Q: What does r2SCAN+rVV10 and HSE06 give for K2CoSe2 in Ibam?
A: The strongest IR peak position is 212 cm-1, the absolute infrared intensity of the most intense band is 226 km/mol, the IR intensity summed over all modes is 579 km/mol and the highest polar longitudinal optical phonon frequency is 252 cm-1.

Task: estimate the r²SCAN result for monoclinic Ga2O5Ti in C2/c, monoclinic.
Answer: strongest IR peak position 234 cm-1, absolute infrared intensity of the most intense band 1197 km/mol, IR intensity summed over all modes 9933 km/mol and highest polar longitudinal optical phonon frequency 821 cm-1